compound & symmetry & system & experiment & method & remark & γ_surf [J m⁻²] \\
\hline
Mg3Ru2PtSn3 & P-62m & (10-10) surface, 19.4 Å film & - & BEEF-vdW & doubtful: it includes the strain energy of another functional's geometry & 1.08 \\
(0001)-oriented AcAt3 surface & P6_3/m, No. 176 & 7.4 Å slab & - & SCAN+rVV10 & doubtful: it includes the strain energy of another functional's geometry & 0.37 \\
Sr2SiO4 & Fddd & (001) surface, 6.4 Å film & - & PBEsol+D3(BJ) & doubtful: it includes the strain energy of another functional's geometry & 1.09 \\
(1 0 0)-oriented Al2CuAgTe4 surface & I-42m, No. 121 & 12.1 Å slab & - & PBEsol & - & 0.79 \\
(1 0 0)-oriented GaAgMg2S4 surface & I-42m, No. 121 & 11.4 Å slab & - & r²SCAN & - & 0.92 \\
(1 1 0)-oriented CrB-type YGe surface & - & 7.9 Å slab & - & HSE12s+SOC & doubtful: it includes the strain energy of another functional's geometry & 1.64 \\
(10-11)-oriented PdIr2Y4 surface & R-3m, No. 166 & 12.3 Å slab & - & PET-OMat-S (machine-learned potential) & - & 1.10 \\
(1 0 0)-oriented NiCaSi3 surface & I4mm, No. 107 & 6.1 Å slab & - & LDA & doubtful: it includes the strain energy of another functional's geometry & 1.39 \\
(1 0 0)-oriented SnIrBaGe surface & P4/nmm, No. 129 & 8.4 Å slab & - & r²SCAN & - & 0.66 \\
ZrSnO4 & I-4m2 & (100) surface, 5.9 Å film & - & rigid-ion Morse (force field) & - & 1.88 \\
(11-20)-oriented Sn2Pd4MgSr surface & R-3m, No. 166 & 4.5 Å slab & - & PBEsol & - & 1.00 \\
LaLuO3 & P63/mmc & (11-20) surface, 5.7 Å film & - & HSE06 & - & 1.16 \\
(1 0 0)-oriented GaFe5 surface & Cmmm, No. 65 & 7.8 Å slab & - & r²SCAN & - & 2.23 \\
(11-20)-oriented Zn3CdS2Te2 surface & P3m1, No. 156 & 10.3 Å slab & - & r²SCAN+SOC & doubtful: it includes the strain energy of another functional's geometry & 0.27 \\
(1 0 0)-oriented ordered In0.5Ga0.5As surface & P-4m2, No. 115 & 18.7 Å slab & - & r²SCAN & - & 0.61 \\
(1 1 0)-oriented Sn4Au5Cu surface & I4, No. 79 & 11.8 Å slab & - & r²SCAN+SOC & doubtful: it includes the strain energy of another functional's geometry & 0.54 \\
(1 0 0)-oriented RuMoGe4 surface & P2_1/m, No. 11 & 12.6 Å slab & - & PET-MAD-S 1.6 (machine-learned potential) & - & 1.27 \\
(1 0 0)-oriented ordered AlP0.2Sb0.8 surface & I-4, No. 82 & 9.5 Å slab & - & LDA & doubtful: it includes the strain energy of another functional's geometry & 1.02 \\
(1 1 0)-oriented CoMn2V3 surface & P4/mmm, No. 123 & 8.1 Å slab & - & optPBE-vdW & doubtful: it includes the strain energy of another functional's geometry & 2.73 \\
(11-20)-oriented Sn2SrTe3 surface & P-3m1, No. 164 & 6.8 Å slab & - & HSE06 & - & 0.47 \\
(1 1 1)-oriented Sn2Sc6N surface & Fm-3m, No. 225 & 10.3 Å slab & - & r²SCAN & - & 1.17 \\
SrHfPt & P4/nmm & (100) surface, 11.7 Å film & - & SevenNet-0 (machine-learned potential) & - & 0.72 \\
AlNbO4 & C2/c & (010) surface, 10.1 Å film & - & vdW-DF3-opt2 & - & 1.71 \\
BaMgS2 & Pnma & (100) surface, 10.7 Å film & - & r²SCAN & - & 0.64 \\
(1 1 0)-oriented Ir2MnHf3 surface & P4/mmm, No. 123 & 4.6 Å slab & - & PBEsol & - & 1.98 \\
(0 1 0)-oriented BiCuSrS3 surface & P2_1/m, No. 11 & 5.9 Å slab & - & SevenNet-l3i5 (machine-learned potential) & - & 0.53 \\
(1 1 0)-oriented Al3Ru5Ti2 surface & P2/m, No. 10 & 5.5 Å slab & - & PBEsol & - & 2.99 \\
(0 0 1)-oriented B20 NiSi surface & P2_13, No. 198 & 6.7 Å slab & - & optPBE-vdW & - & 0.92 \\
(1 0 1)-oriented PdRh4Ti5 surface & P4/mmm, No. 123 & 11.5 Å slab & - & PET-MAD-S 1.6 (machine-learned potential) & - & 2.27 \\
(1 1 0)-oriented Zn2Cs2STe2 surface & C2/m, No. 12 & 12.4 Å slab & - & r²SCAN+rVV10+SOC & doubtful: it includes the strain energy of another functional's geometry & 0.30 \\
TiSnS2Se2 & Imm2 & (110) surface, 15.3 Å film & - & r²SCAN & - & 0.25 \\
rock-salt TaC & Fm-3m & (001) surface, 8.9 Å film & TaC (phase not stated): mean surface energy 1.29 J/m² (1373 K) & LDA & doubtful: it includes the strain energy of another functional's geometry & 2.02 \\